Computed values

crystal & symmetry & method & remark & calculated band gap [eV] \\
\hline
Ca$_3$CdO & Pm$\bar{3}$m & r2SCAN-L & - & 0.00 \\
C$_{10}$H$_8$ClP$_3$ & P$\bar{1}$ & LDA & - & 1.73 \\
TiZr$_3$S$_4$Se$_4$ & P3m1 & HSE06+D3 & - & 0.91 \\
PbHg2ZnTe4 & R3m & rev-vdW-DF2+U & doubtful: the gap is so narrow that the bands may be crossed or inverted & 0.14 \\